First-principles data

Calculations on the cubic potassium hexafluorosilicate (110)/tetragonal copper gallium diselenide (110) interface with r2SCAN+rVV10 yield an interface separation energy of 0.233 J m⁻², a minimum atom–atom distance between film and substrate of 2.15 Å and an interface dipole barrier of -0.675 eV.
Calculations on the hexagonal aluminum nitride (10-10)/cubic strontium oxide (100) interface, lattice match 2 with r2SCAN+rVV10 yield an interface separation energy of 1.29 J m⁻², a minimum atom–atom distance between film and substrate of 1.85 Å and an interface dipole barrier of 2.81 eV.
Calculations on an orthorhombic Y3Ge4 (001) contact on hexagonal CaIn2P2 (0001) with r2SCAN+rVV10 with HSE06 band edges (remark: this method failed a lab check: a barrier's change between two metals on one substrate) yield an electron injection barrier of 0.824 eV and a hole injection barrier of 0.317 eV.
Calculations on tetragonal Y4In2O in I4/mmm with DFT (r2SCAN) yield a volume of 25.2 Å³ per atom.
Calculations on Fm-3m SrS(100) on Pm-3m BaSnO3(100) with r2SCAN+rVV10 yield an interface separation energy of 2.22 J m⁻², a minimum atom–atom distance between film and substrate of 2.50 Å and an interface dipole barrier of -0.0961 eV.
With r2SCAN with HSE06 band edges, we obtain for the scandium monogermanide/SiGe (110) interface an electron injection barrier of 0.648 eV and a hole injection barrier of 0.386 eV.
With r2SCAN+rVV10, we obtain for the monoclinic niobium diarsenide (10-1)/cubic xenon (100) interface a minimum atom–atom distance between film and substrate of 3.87 Å and an interface dipole barrier of 0.266 eV.
With r2SCAN+rVV10, we obtain for Ag(111) on Sn-ended SrSnO3(010) (orthorhombic perovskite structure) (remark: this method failed a lab check: a work of adhesion's change between two substrates) a work of interfacial separation per unit area of 1.25 J m⁻², an adhesion work (no more than twice the surface energy of the metal) of 1.25 J m⁻² and an angle of contact of 89.5 deg.